Computed values

formula & symmetry & functional & Voigt–Reuss–Hill shear modulus [GPa] & isotropic Young's modulus in the Voigt–Reuss–Hill (VRH) scheme [GPa] & second-order elastic constant C$_{11}$ [GPa] & second-order elastic constant C$_{12}$ [GPa] & second-order elastic constant C$_{13}$ [GPa] \\
\hline
AuIn4AlTe8 & P-42m & DFT (PBEsol) & 14.32 & 36.69 & 40.09 & 21.37 & 21.99 \\